Calculated properties

crystal, space group, method, result
Ga6Cu4Sr, No. 187, r²SCAN, states at the Fermi level per eV per atom of its element (Sr 4d) 0.29; states at the Fermi level per eV per atom of its element (Cu 3d) 0.076; states at the Fermi level per eV per atom of its element (Ga 4s) 0.080; states at the Fermi level per eV per atom of its element (Ga 4p) 0.27
RuCr2MnO8, No. 65, r²SCAN+U, states at the Fermi level per eV per atom of its element (Mn 3d) 0.14; states at the Fermi level per eV per atom of its element (Cr 3d) 0.66; states at the Fermi level per eV per atom of its element (Ru 4d) 0.88; states at the Fermi level per eV per atom of its element (O 2p) 0.19
Sc4TeSe, No. 11, r²SCAN, states at the Fermi level per eV per atom of its element (Sc 3d) 0.82; states at the Fermi level per eV per atom of its element (Te 5s) 0.006; states at the Fermi level per eV per atom of its element (Te 5p) 0.048; states at the Fermi level per eV per atom of its element (Se 4p) 0.041
Sn4Ag3PtBa2, No. 115, r²SCAN, states at the Fermi level per eV per atom of its element (Ba 5d) 0.58; states at the Fermi level per eV per atom of its element (Pt 5d) 0.40; states at the Fermi level per eV per atom of its element (Ag 4d) 0.076; states at the Fermi level per eV per atom of its element (Sn 5s) 0.061; states at the Fermi level per eV per atom of its element (Sn 5p) 0.60
SnAu3Sr, No. 107, r²SCAN, states at the Fermi level per eV per atom of its element (Sr 4d) 0.46; states at the Fermi level per eV per atom of its element (Au 5d) 0.094; states at the Fermi level per eV per atom of its element (Sn 5s) 0.10; states at the Fermi level per eV per atom of its element (Sn 5p) 0.72
Al2CuRh4Sc, No. 123, r²SCAN, states at the Fermi level per eV per atom of its element (Sc 3d) 0.19; states at the Fermi level per eV per atom of its element (Rh 4d) 0.48; states at the Fermi level per eV per atom of its element (Cu 3d) 0.29; states at the Fermi level per eV per atom of its element (Al 3p) 0.18
Pd5Te8Se2, No. 8, r²SCAN+rVV10, states at the Fermi level per eV per atom of its element (Pd 4d) 0.30; states at the Fermi level per eV per atom of its element (Te 5s) 0.032; states at the Fermi level per eV per atom of its element (Te 5p) 0.45; states at the Fermi level per eV per atom of its element (Se 4p) 0.43
CdYbP2O7, No. 2, r²SCAN, states at the Fermi level per eV per atom of its element (Yb 5d) 0.010; states at the Fermi level per eV per atom of its element (Yb 4f) 3.35; states at the Fermi level per eV per atom of its element (Cd 4d) 0.00; states at the Fermi level per eV per atom of its element (P 3p) 0.003; states at the Fermi level per eV per atom of its element (O 2p) 0.004
AuAgCa, No. 12, r²SCAN, states at the Fermi level per eV per atom of its element (Ca 3d) 0.29; states at the Fermi level per eV per atom of its element (Ag 4d) 0.027; states at the Fermi level per eV per atom of its element (Au 5d) 0.043
Mo2V13, No. 2, r²SCAN, states at the Fermi level per eV per atom of its element (V 3d) 0.98; states at the Fermi level per eV per atom of its element (Mo 4d) 0.46
InSr4Ge3, No. 25, r²SCAN, states at the Fermi level per eV per atom of its element (Sr 4d) 0.22; states at the Fermi level per eV per atom of its element (In 5s) 0.009; states at the Fermi level per eV per atom of its element (In 5p) 0.39; states at the Fermi level per eV per atom of its element (Ge 4s) 0.015; states at the Fermi level per eV per atom of its element (Ge 4p) 0.14
Sn2CuNiY, No. 119, r²SCAN, states at the Fermi level per eV per atom of its element (Y 4d) 0.61; states at the Fermi level per eV per atom of its element (Ni 3d) 0.50; states at the Fermi level per eV per atom of its element (Cu 3d) 0.092; states at the Fermi level per eV per atom of its element (Sn 5s) 0.038; states at the Fermi level per eV per atom of its element (Sn 5p) 0.25
Al2Au2MgBa, No. 164, r²SCAN, states at the Fermi level per eV per atom of its element (Ba 5d) 0.53; states at the Fermi level per eV per atom of its element (Au 5d) 0.066; states at the Fermi level per eV per atom of its element (Al 3p) 0.52
GaZn3Ca4, No. 166, r²SCAN, states at the Fermi level per eV per atom of its element (Ca 3d) 0.62; states at the Fermi level per eV per atom of its element (Zn 3d) 0.006; states at the Fermi level per eV per atom of its element (Ga 4s) 0.025; states at the Fermi level per eV per atom of its element (Ga 4p) 0.66
GaAuCa4, No. 15, r²SCAN, states at the Fermi level per eV per atom of its element (Ca 3d) 0.54; states at the Fermi level per eV per atom of its element (Au 5d) 0.034; states at the Fermi level per eV per atom of its element (Ga 4s) 0.035; states at the Fermi level per eV per atom of its element (Ga 4p) 0.98
InNi2Ti2, No. 127, r²SCAN, states at the Fermi level per eV per atom of its element (Ti 3d) 0.72; states at the Fermi level per eV per atom of its element (Ni 3d) 0.31; states at the Fermi level per eV per atom of its element (In 5s) 0.017; states at the Fermi level per eV per atom of its element (In 5p) 0.23
CoLa2PN, No. 11, r²SCAN, states at the Fermi level per eV per atom of its element (La 5d) 0.29; states at the Fermi level per eV per atom of its element (La 4f) 0.044; states at the Fermi level per eV per atom of its element (Co 3d) 0.81; states at the Fermi level per eV per atom of its element (P 3p) 0.17; states at the Fermi level per eV per atom of its element (N 2p) 0.082
Pd3Au2In2, R-3m, r²SCAN, states at the Fermi level per eV per atom of its element (Pd 4d) 0.23; states at the Fermi level per eV per atom of its element (Au 5d) 0.085; states at the Fermi level per eV per atom of its element (In 5s) 0.087; states at the Fermi level per eV per atom of its element (In 5p) 0.38
Cu3V2Sb4, No. 194, r²SCAN, states at the Fermi level per eV per atom of its element (V 3d) 0.62; states at the Fermi level per eV per atom of its element (Cu 3d) 0.074; states at the Fermi level per eV per atom of its element (Sb 5s) 0.007; states at the Fermi level per eV per atom of its element (Sb 5p) 0.20
Nb4Ru5In, P4/mmm, r²SCAN, states at the Fermi level per eV per atom of its element (Nb 4d) 1.20; states at the Fermi level per eV per atom of its element (Ru 4d) 0.82; states at the Fermi level per eV per atom of its element (In 5s) 0.060; states at the Fermi level per eV per atom of its element (In 5p) 0.083
AlFeMn, No. 129, r²SCAN, states at the Fermi level per eV per atom of its element (Mn 3d) 0.54; states at the Fermi level per eV per atom of its element (Fe 3d) 0.52; states at the Fermi level per eV per atom of its element (Al 3p) 0.23
CuPt4La2As3, No. 115, r²SCAN, states at the Fermi level per eV per atom of its element (La 5d) 0.51; states at the Fermi level per eV per atom of its element (La 4f) 0.095; states at the Fermi level per eV per atom of its element (Pt 5d) 0.33; states at the Fermi level per eV per atom of its element (Cu 3d) 0.12; states at the Fermi level per eV per atom of its element (As 4s) 0.049; states at the Fermi level per eV per atom of its element (As 4p) 0.33
Zn2Sr3, No. 127, r²SCAN, states at the Fermi level per eV per atom of its element (Sr 4d) 1.02; states at the Fermi level per eV per atom of its element (Zn 3d) 0.005
AuPd3La4, No. 25, r²SCAN, states at the Fermi level per eV per atom of its element (La 5d) 1.05; states at the Fermi level per eV per atom of its element (La 4f) 0.11; states at the Fermi level per eV per atom of its element (Pd 4d) 0.10; states at the Fermi level per eV per atom of its element (Au 5d) 0.060
TmCu2Si2, I4/mmm, r²SCAN, states at the Fermi level per eV per atom of its element (Tm 5d) 0.35; states at the Fermi level per eV per atom of its element (Cu 3d) 0.074; states at the Fermi level per eV per atom of its element (Si 3p) 0.20
InWRh2, No. 123, r²SCAN, states at the Fermi level per eV per atom of its element (Rh 4d) 0.40; states at the Fermi level per eV per atom of its element (W 5d) 0.80; states at the Fermi level per eV per atom of its element (In 5s) 0.022; states at the Fermi level per eV per atom of its element (In 5p) 0.15
Mg14NiCrO16, P4/mmm, r²SCAN+U, states at the Fermi level per eV per atom of its element (Ni 3d) 0.46; states at the Fermi level per eV per atom of its element (Cr 3d) 0.27; states at the Fermi level per eV per atom of its element (O 2p) 0.010
NiMn3Ta2, No. 166, r²SCAN, states at the Fermi level per eV per atom of its element (Ta 5d) 1.02; states at the Fermi level per eV per atom of its element (Mn 3d) 0.66; states at the Fermi level per eV per atom of its element (Ni 3d) 0.74
Au6Pd6Ba, No. 71, r²SCAN, states at the Fermi level per eV per atom of its element (Ba 5d) 0.21; states at the Fermi level per eV per atom of its element (Pd 4d) 0.62; states at the Fermi level per eV per atom of its element (Au 5d) 0.12
CuBaTe2Se4, No. 121, r²SCAN+rVV10, states at the Fermi level per eV per atom of its element (Ba 5d) 0.065; states at the Fermi level per eV per atom of its element (Cu 3d) 0.34; states at the Fermi level per eV per atom of its element (Te 5s) 0.060; states at the Fermi level per eV per atom of its element (Te 5p) 0.53; states at the Fermi level per eV per atom of its element (Se 4p) 0.40
Ni4Mg3Ge4, No. 71, r²SCAN, states at the Fermi level per eV per atom of its element (Ni 3d) 0.46; states at the Fermi level per eV per atom of its element (Ge 4s) 0.029; states at the Fermi level per eV per atom of its element (Ge 4p) 0.47
CuPdLaP2, No. 119, r²SCAN, states at the Fermi level per eV per atom of its element (La 5d) 0.46; states at the Fermi level per eV per atom of its element (La 4f) 0.12; states at the Fermi level per eV per atom of its element (Pd 4d) 0.18; states at the Fermi level per eV per atom of its element (Cu 3d) 0.073; states at the Fermi level per eV per atom of its element (P 3p) 0.23